DFT results

compound & symmetry & system & method & minimum Zn–As interatomic distance in charge state 0 [Å] & displacement of Zn from the lattice site in charge state 0 [Å] & minimum Zn–As interatomic distance in charge state -1 [Å] & displacement of Zn from the lattice site in charge state -1 [Å] \\
\hline
ordered In$_{0.25}$Al$_{0.75}$As & No. 215 & Zn$_{Al}$ defect, chemically ordered alloy & DD-RSH-CAM & 2.48 & 0.08 & 2.49 & 0.00 \\